Calculated properties

crystal & symmetry & case & functional & result \\
\hline
Ta2Nb2Pt & Cm & +1.2% uniaxial strain along [010] & HISS & density of electronic states g(E) within roughly 0.2 eV on either side of the Fermi level 0.572 states/eV per atom; E_strain 1.142 meV/atom; stress along the uniaxial loading direction (positive for tension) 2.049 GPa \\
rhombohedral HfTa3Ti6Ir2 & R3m & - & MACE-MPA-0 (machine-learned potential) & ΔE_f -0.30 eV per atom \\
Z-phase TaCrN & P4/nmm & -0.75% (001) biaxial strain & r2SCAN+rVV10 & volume 10.9 Å3/atom \\
cubic KSrHgSb & F-43m & - & WC & volume 31.8 Å3/atom \\
tetragonal Ti2NiAu & P4mm & - & DFT-HSE06 & theoretical bandgap energy 0.00 eV \\
La2Fe2Al2C & C2/m & +0.8% biaxial strain in the (001) plane & DFT (LDA) & volume 17.9 Å3/atom \\
8H-ZnS & - & -1.2% (10-10) biaxial strain & MACE-MPA-0 (machine-learned potential) & lowest ω_opt(Γ) (< 0 if imaginary) 31.78 cm-1 \\
monoclinic Na2CaHfTe4 & P2/m & - & DFT-r2SCAN & ΔE_f -1.28 eV per atom \\